Computed values

formula  space group  system  theory  remark  result  experimental value
RhBaB  P4/nmm, No. 129  -  r2SCAN+SOC  -  calculated band gap 0.00 eV  -
CaB$_{2}$C$_{2}$  I4/mcm, No. 140  -  r2SCAN  doubtful: two programs disagree under PBEsol  electron effective mass 0.64 m₀  -
CuRh$_{5}$  C2/m, No. 12  (0 1 0) face, 5.6 Å thin film  r2SCAN  -  DOS within ~0.2 eV of E$_{F}$ 1.702 states/eV per atom  -
MoTa$_{4}$  I4/mmm, No. 139  (0 0 1) face, 8.2 Å thin film  HSE06  -  calculated band gap 0.00 eV  -
ZrHfAg$_{2}$Sc$_{2}$S$_{8}$  C2/m, No. 12  -  LDA  -  electron effective mass 0.25 m₀  -
Sn$_{2}$BaO$_{3}$  Imma, No. 74  (0 0 1) face, 15.4 Å thin film  PBEsol  -  conduction band minimum below the vacuum level 3.32 eV  -
Co$_{2}$ErSi$_{2}$  I4/mmm, No. 139  aluminum-on-silicon substitution (AlSi), x_Al = 25%  HSE03  -  DOS within ~0.4 eV of E$_{F}$ 0.286 states/eV per atom; spin polarization ratio near the Fermi energy -0.19 %; M$_{tot}$ per cell 6.058 Bohr magnetons; maximum spin magnetic moment on a single atom 3.030 Bohr magnetons  -
ZrV2  P63/mmc  (10-10) surface, 4.5 Å film  HSE12s  -  calculated band gap 0.00 eV  bulk ZrV2 (Fd-3m): band gap 0 eV (a metal, no gap)